crystal	case	functional	remark	net adsorbate charge (Bader partitioning of the electron density) [e]	work-function difference between the surface with and without the adsorbate [eV]	wavenumber of the stiffest harmonic adsorbate mode [cm-1]
CH3 on PF3-precovered Rh(111) (3.0 PF3/nm²)	cell cross-section 1.01 nm^2	rev-vdW-DF2	-	-0.16	-0.23	2809
SiH3 adsorbed on Si-precovered Ru(10-15) with 5.9 Si atoms per nm²	cell cross-section 1.35 nm^2	rev-vdW-DF2	-	0.24	-0.21	2152
MoCl4 adsorbed on Mo(321) precovered with 7.2 Cl per nm²	1.11 nm² cell	rev-vdW-DF2	the layer rearranges into a higher form than its reference, and a lower one may exist; an adsorbed state may be short-lived; it may split as it lands	-1.53	-0.18	308